| Formula | Space group | Method | Volume [A^3/atom] |
|---|---|---|---|
| LaCu₃Sc₂O₆ | P6̄2m, no. 189 | r2SCAN meta-GGA | 14.0 |
| Mg₂N | R3̄m, no. 166 | r2SCAN meta-GGA | 15.4 |
| Ca2YSi5 | Amm2 | r2SCAN+rVV10 | 21.1 |
| UV(BO₃)₂ | R3̄, no. 148 | r2SCAN+U | 11.1 |